Computed values

[r2SCAN+U] GaSr₂SbO₆ (space group I4/m): volumetric mass density = 6.30 g/cm3, E_compound − E_competing phases = -13 meV atom⁻¹; vs observed: density = 6.22 g/cm³ (tetragonal)
[r2SCAN+rVV10] CoSO₄F (space group P1̄): volumetric mass density = 3.57 g/cm3, E_compound − E_competing phases = -18 meV atom⁻¹, cohesive energy E_c = 4.43 eV atom⁻¹
[r²SCAN] TiScAs (space group P4/nmm): volumetric mass density = 5.20 g/cm3, E_compound − E_competing phases = -57 meV atom⁻¹, cohesive energy E_c = 4.98 eV atom⁻¹, density of states at the Fermi level = 0.78 per eV per atom
[r²SCAN] chalcopyrite InCuTe₂: volumetric mass density = 5.91 g/cm3, E_compound − E_competing phases = -31 meV atom⁻¹; vs observed: density = 6.1 g/cm³ (chalcopyrite)